Simulation summary

DFT (r2SCAN) gives an In atom (bonded to 6 O; 3.94 Å from the defect) at an O vacancy holding two H (charge +2; as one H on metal and a hydroxyl; the missing O was bonded to 2 In and 2 Ga; nearest metals Ga at 1.9 Å, In at 2.2 Å, In at 2.3 Å, Ga at 3.3 Å and Ga at 3.5 Å) in amorphous In-Ga oxide (In:Ga = 2:1) (remark: not checked against measurements; a learned potential made the glass; without the cell's charged background, about 0.2 eV higher per unit of positive charge; with the core hole its sign may differ) a ΔEB(In 1s, initial state) with respect to the pristine-film In average of -0.04 eV and an initial-state chemical shift of the In 1s XPS binding energy from the same atom's defect-free value of 0.05 eV.